Simulation summary

Crystal, Theory, Result
"P2/c InNbO4(110) on Fm-3m GeTe(110), fit 2", r²SCAN+rVV10, work of interfacial separation 0.600 J m-2; shortest nearest-neighbor distance across the interface 1.87 angstrom; dipole potential step across the interface -0.236 eV
"P21 HfZrO4(001) [ferroelectric hafnia (100)] on P42/mnm MnF2(100), fit 2", r²SCAN+rVV10 with HSE06 band edges, Ev(HfZrO4) - Ev(MnF2) -1.55 eV; Ec(HfZrO4) - Ec(MnF2) -0.647 eV
junction between zinc oxide and Mg0.1875Cd0.1875Zn0.625O on ZnO(10−10), HSE06 + SOC, Ec(Mg0.1875Cd0.1875Zn0.625O) - Ec(ZnO) -0.151 eV; theoretical band gap of ZnO 2.47 eV; theoretical band gap of Mg0.1875Cd0.1875Zn0.625O 2.47 eV
NbIr3(110) [Pm-3m]/Hf5Ge3(10-10) [P6_3/mcm] interface, r²SCAN+rVV10, work of interfacial separation 5.72 J m-2; shortest nearest-neighbor distance across the interface 2.42 angstrom; contact potential difference 0.861 eV